First-principles data

GeH4/Si(111):CH3, with each top-layer Si bonded to a single CH3 (molecular adsorption, coverage 0.87 nm⁻²) was studied in rev-vdW-DF2//r²SCAN+rVV10 (remark: not checked against measurements), where its E_ads (negative for stable adsorption) equals -0.14 eV.
Within RPBE//rev-vdW-DF2, Co(CH2CHCH2)(CO)3 adsorbed on Co(0001) (remark: the same calculation in rev-vdW-DF2 missed its lab check; a ligand is bound by another atom than usual) is found to have an adsorption energy (negative values indicate binding) of -0.22 eV.
Within RPBE//rev-vdW-DF2, SiI2(ads) on the mixed Mo–Si termination of tetragonal MoSi2(110) (remark: the same calculation in rev-vdW-DF2 missed its lab check; some starts fell apart, so it may be short-lived) is found to have an adsorption energy (negative values indicate binding) of -2.09 eV and an E_f [HI(g)/SiH4(g)/H2(g) reference] of -2.12 eV.
Within ωB97M-V//r²SCAN+rVV10, NO on hydroxylated β-Ga2O3(010) with 5.8 μ1-OH and 5.8 bridging OH per nm² (molecular adsorption, coverage 0.73 nm⁻²) (remark: not checked against measurements) is found to have an E_ads (negative for stable adsorption) of -0.26 eV.
H2 adsorbed on Al-terminated RuAl(100) precovered with 5.6 I per nm² (surface cell area 1.07 nm²) was studied in rev-vdW-DF2 (remark: this method missed its lab check on clean surfaces; a stray imaginary mode, so a lower structure may lie near), where its adsorption energy (negative values indicate binding) equals -0.07 eV and its ΔE_ads relative to the clean surface (positive = weaker adsorption) equals -0.02 eV.
Within ωB97M-V//r²SCAN+rVV10, β-Si3N4(0001) with 6.0 Cl and 6.0 NH per nm² and adsorbed ZrCl4 (molecular adsorption, coverage 0.67 nm⁻²) (remark: not checked against measurements) is found to have an E_ads (negative for stable adsorption) of -0.39 eV.
Within RPBE//rev-vdW-DF2, F adatom on Rh(100) (remark: the same calculation in rev-vdW-DF2 missed its lab check) is found to have an adsorption energy (negative values indicate binding) of -3.53 eV and a ΔE_f [HF(g)/H2(g) reference] of 0.15 eV.
Within RPBE//rev-vdW-DF2, Al(CH3)2Cl on Al/Ir-terminated IrAl(110) in the presence of preadsorbed iridium (15.6 × 10¹⁴ atoms/cm²) (surface cell area 1.02 nm²) (remark: the same calculation in rev-vdW-DF2 missed its lab check on clean surfaces; a bond is so stretched that an adsorbate may be little more than its pieces; an adsorbed state may be short-lived; it may split as it lands) is found to have an adsorption energy (negative values indicate binding) of -1.12 eV and a ΔE_ads relative to the clean surface (positive = weaker adsorption) of -0.26 eV.
MoO2Cl2 on CO-precovered Mo(110) (7.1 CO/nm²) (surface cell area 1.12 nm²) was studied in optB88-vdW//rev-vdW-DF2 (remark: the same calculation in rev-vdW-DF2 missed its lab check on clean surfaces; it may split as it lands), where its adsorption energy (negative values indicate binding) equals -3.86 eV and its ΔE_ads relative to the clean surface (positive = weaker adsorption) equals 1.08 eV.
trisilylamine adsorbed on fluorinated bixbyite Y2O3(111), with 3.1 bridging F per nm² (coverage 0.52 per nm², intact) was studied in r²SCAN+rVV10 (remark: not checked against measurements), where its E_ads (negative for stable adsorption) equals -1.54 eV.
Within optB88-vdW//rev-vdW-DF2, atomic I coadsorbed with a pre-existing C adlayer (10.7 atoms nm⁻²) on Al-terminated Al3Ti(110) (surface cell area 1.4 nm²) (remark: the same calculation in rev-vdW-DF2 missed its lab check on clean surfaces; the surface itself rearranges; the layer rearranges into a lower form than its reference; the layer has a lower arrangement that the search missed; may include a further rebuilding of the surface) is found to have an adsorption energy (negative values indicate binding) of -3.69 eV.
Within rev-vdW-DF2//r²SCAN+rVV10, C2H6 adsorbed on chlorinated m-HfO2(-111) (2.3 nm⁻² terminal Cl, 6.9 nm⁻² bridging Cl) (molecular adsorption, coverage 0.76 nm⁻²) (remark: not checked against measurements) is found to have an E_ads (negative for stable adsorption) of -0.21 eV.
C2H6 on Ge(100)-(2×1) bearing an OH–H pair on every dimer in the same-side (non-alternating) arrangement along the row (molecular adsorption, coverage 0.78 nm⁻²) was studied in HSE06-D3//r²SCAN+rVV10 (remark: not checked against measurements), where its E_ads (negative for stable adsorption) equals -0.23 eV.
Within r²SCAN+rVV10//rev-vdW-DF2, SiH2I2 on Si-terminated C54 TiSi2(111) with 8.8 preadsorbed Si atoms per nm² (surface cell area 1.36 nm²) (remark: the same calculation in rev-vdW-DF2 missed its lab check on clean surfaces) is found to have an adsorption energy (negative values indicate binding) of -0.54 eV.
SiH2I2(ads) on NbSi2(10-12) (Si-term., 7.8 CH3O/nm² preadsorbed) (surface cell area 1.53 nm²) was studied in optB88-vdW//rev-vdW-DF2 (remark: the same calculation in rev-vdW-DF2 missed its lab check on clean surfaces; the surface itself rearranges; it may split as it lands), where its adsorption energy (negative values indicate binding) equals -0.53 eV.
Within r²SCAN+rVV10//rev-vdW-DF2, AlH(CH3)2 on Al/Ni-terminated NiAl(110) with 3.0 Me-amd nm⁻² preadsorbed (1.64 nm² cell, Me-amd: N,N'-dimethylacetamidinate) (remark: the same calculation in rev-vdW-DF2 missed its lab check on clean surfaces) is found to have an adsorption energy (negative values indicate binding) of -1.43 eV.
Within r²SCAN+rVV10//rev-vdW-DF2, Ir(acac)3 adsorbed on Ir(211) precovered with 5.5 CH3 per nm² (1.82 nm² cell, acac: acetylacetonate) (remark: the same calculation in rev-vdW-DF2 missed its lab check on clean surfaces) is found to have an adsorption energy (negative values indicate binding) of -1.67 eV and a ΔE_ads relative to the clean surface (positive = weaker adsorption) of 2.32 eV.
Within r²SCAN+rVV10, ZrCl4 on fluorinated α-Al2O3(1-102), terminal F density 8.2 nm⁻², bridging F density 8.2 nm⁻² (molecular adsorption, coverage 0.82 nm⁻²) (remark: not checked against measurements; partly dissociated, with a bond stretched by over 18%; the surface is metastable, as it has a lower form; a bond of the surface opens) is found to have an E_ads (negative for stable adsorption) of -1.92 eV.
Within r²SCAN+rVV10//rev-vdW-DF2, HN(CH3)2 adsorbed on Ni/Si-terminated NiSi(010) (axes b < a < c) (remark: the same calculation in rev-vdW-DF2 missed its lab check) is found to have an adsorption energy (negative values indicate binding) of -1.68 eV and an E_f [CH4(g)/NH3(g)/H2(g) reference] of 0.44 eV.
Within rev-vdW-DF2, Cl* on Ni-terminated delta-Ni2Si(100), axes b < a < c, pre-covered by 13.4 Si*/nm² (surface cell area 1.05 nm²) (remark: this method missed its lab check on clean surfaces; the surface itself rearranges) is found to have an adsorption energy (negative values indicate binding) of -3.88 eV and a ΔE_ads relative to the clean surface (positive = weaker adsorption) of -0.32 eV.
Within r²SCAN+rVV10, SiMe2(NMe2)2 adsorbed on a free monolayer of WS2 (coverage 0.72 per nm², intact) (remark: not checked against measurements) is found to have an E_ads (negative for stable adsorption) of -0.53 eV.
Within RPBE//rev-vdW-DF2, Pt(CH3)2(CO)2 adsorbed on Si-terminated PtSi(011) (axes b < a < c) precovered with 3.8 CH3 per nm² (1.58 nm² cell) (remark: the same calculation in rev-vdW-DF2 missed its lab check on clean surfaces) is found to have an adsorption energy (negative values indicate binding) of 0.13 eV.
SiHMe3 adsorbed on fluorinated bixbyite In2O3(111), with 3.4 bridging F per nm² (molecular adsorption, coverage 0.56 nm⁻²) was studied in r²SCAN+rVV10 (remark: not checked against measurements; at best metastable, as a reacted form is lower in r2SCAN+rVV10), where its E_ads (negative for stable adsorption) equals -0.88 eV.
Within RPBE//rev-vdW-DF2, CH3C(O)CHCCH2 adsorbed on Al/Cu-terminated η2-CuAl(001) (axes b < c < a) (remark: the same calculation in rev-vdW-DF2 missed its lab check) is found to have an adsorption energy (negative values indicate binding) of -2.09 eV and an E_f [CH4(g)/H2O(g)/H2(g) reference] of 5.66 eV.
Ru(cymene)(chd) adsorbed on Ru(0001) precovered with 5.7 CO per nm² (1.59 nm² cell, chd: 1,3-cyclohexadiene, cymene: p-cymene) was studied in rev-vdW-DF2 (remark: this method missed its lab check on clean surfaces), where its adsorption energy (negative values indicate binding) equals -2.07 eV and its ΔE_ads relative to the clean surface (positive = weaker adsorption) equals -0.23 eV.
Within HSE06-D3//r²SCAN+rVV10, TaCl5 adsorbed on bare Si0.5Ge0.5(100), with buckled dimers (p(2×2)) (coverage 0.82 per nm², intact) (remark: the same calculation in r2SCAN+rVV10 missed its lab check; partly dissociated, with a bond stretched by over 18%; one random arrangement of the alloy) is found to have an E_ads (negative for stable adsorption) of -2.30 eV.
RuO4-adsorbed hydroxylated wurtzite ZnO(0001) slab with 5.6 bridging OH/nm² (molecular adsorption, coverage 0.92 nm⁻²) was studied in RPBE-D3//r²SCAN+rVV10 (remark: not checked against measurements; the gap nearly closes, so it's sensitive to the cell and method; the slab has an unscreened polarization field; a bond of the surface opens), where its E_ads (negative for stable adsorption) equals -1.09 eV.
SiH2Cl2 adsorbed on Si-terminated MnP-type RhSi(011) (axes b < a < c) precovered with 4.4 CH2CHCH2 per nm² (surface cell area 1.58 nm²) was studied in optB88-vdW//rev-vdW-DF2 (remark: the same calculation in rev-vdW-DF2 missed its lab check on clean surfaces), where its adsorption energy (negative values indicate binding) equals -0.50 eV.
CoCp(CO)2 adsorbed on bare TiN(111), ending in Ti (molecular adsorption, coverage 1.08 nm⁻²) was studied in r²SCAN+rVV10 (remark: this method missed its lab check; partly dissociated, with a bond stretched by over 18%; may include a change of the slab's magnetic state; the slab's magnetism is unchecked; the slab's magnetism is probably much exaggerated), where its E_ads (negative for stable adsorption) equals -7.81 eV.
Within optB88-vdW//rev-vdW-DF2, Co(CH2CHCH2)(CO)3 adsorbed on Si-terminated CoSi2(111) precovered with 6.1 I per nm² (1.49 nm² cell) (remark: the same calculation in rev-vdW-DF2 missed its lab check on clean surfaces; the search may have missed a lower arrangement of the layer) is found to have an adsorption energy (negative values indicate binding) of -0.60 eV and a ΔE_ads relative to the clean surface (positive = weaker adsorption) of 0.09 eV.
WCl5 adsorbed on α-cristobalite SiO2(101) with 4.9 Si-CH3 per nm² (coverage 0.61 per nm², intact) was studied in RPBE-D3//r²SCAN+rVV10 (remark: not checked against measurements; at best metastable, as a reacted form is lower in r2SCAN+rVV10), where its E_ads (negative for stable adsorption) equals -0.44 eV.
Within rev-vdW-DF2, Co(CO)4 adsorbed on the mixed cobalt/silicon-terminated (100) face of CoSi already covered with 5.1 CH3 species per square nanometer (surface cell area 1.17 nm²) (remark: this method missed its lab check on clean surfaces; a pose with a barely broken bond is lower; an adsorbed state may be short-lived; it may split as it lands) is found to have an adsorption energy (negative values indicate binding) of -2.27 eV.